DFT results

Calculations on the O interstitial near the SiO₂/4H-SiC(11-20) interface (d = 7.4 Å into 4H-SiC (interface 2), q = +2: 1 C + 2 Si bonded, q = -2: 4 Si bonded) with HISS (remark: one site in one model; its depth differs with its charge; the same calculation in HSE06 missed its lab check) yield an Et − Ev (0/-2), 4H-SiC of 2.96 eV.